First-principles data

According to DFT (PBEsol), aluminum antimonide (AlSb) (+3% [110] uniaxial strain, lateral dimensions fixed) has a strain energy per atom of 7.458 meV per atom and a uniaxial stress σ (positive in tension) of 2.757 GPa.
At the GFN1-xTB (tight binding) level, platinum (Pt) (shear strain of +2.4% between the [110] and [001] directions) shows a strain energy per atom of -1.053 meV per atom and a stress in shear of -0.571 GPa.
According to DFT (PBE), MgGeN2 (R3m) (-1.5% biaxial strain in the (0001) plane) has a strain energy per atom of 5.758 meV per atom and a mean in-plane stress σ_∥ (positive = tensile) of -4.985 GPa.
According to DFT-LDA, bcc rubidium (ε_biax = +0.8% in the (001) plane) (remark: doubtful: the k-mesh, or the interpolation on it, may be too coarse) has a strain energy per atom of -0.295 meV per atom and a mean in-plane stress σ_∥ (positive = tensile) of -0.034 GPa.
According to PET-MAD-S 1.6 (machine-learned potential), 3C-silicon carbide (F-43m) (uniaxial strain ε = +0.8% along [110]) has a strain energy per atom of 0.808 meV per atom and a uniaxial stress σ (positive in tension) of 3.216 GPa.
At the DFT (PBEsol) level, CuAl2-type AgIn2 (+1% (001) biaxial strain, out-of-plane dimension fixed) (remark: doubtful) shows a strain energy per atom of 2.187 meV per atom.
According to rigid-ion Morse (force field), t-zirconia (ε_biax = +3% in the (001) plane) (remark: doubtful) has a strain energy per atom of 43.24 meV per atom and a mean in-plane stress σ_∥ (positive = tensile) of 19.85 GPa.
According to r2SCAN meta-GGA, A15 Nb3Sn (Pm-3n) (+1.5% biaxial strain in the (001) plane) (remark: doubtful) has a strain energy per atom of 1.089 meV per atom.